{"formula": "thermal ALD of W on W(110) using W(C6H6)2 and O2", "case": "doses: 10 Pa for 2 s then 100 Pa for 10 s, with 5 s purges", "xc": "a mean-field microkinetic model on optB88-vdW//rev-vdW-DF2 (worse than guessing on published processes)", "remark": "this model missed its lab check; the growth of metal is probably false, as such processes give oxides; the model has no sink for the precursor's carbon, so any that stays limits growth; saturation is unsure, as dense layers rebuild the surface; no growth of W, with solid W17O47 favoured; that may be false, as this functional puts deposition too far uphill; the lack of growth may be false, as a ligand can't leave in the model", "net areal density of W atoms added per cycle at 100 °C [atoms/nm²]": 0.00, "net areal density of W atoms added per cycle at 200 °C [atoms/nm²]": 0.00, "net areal density of W atoms added per cycle at 300 °C [atoms/nm²]": 0.00}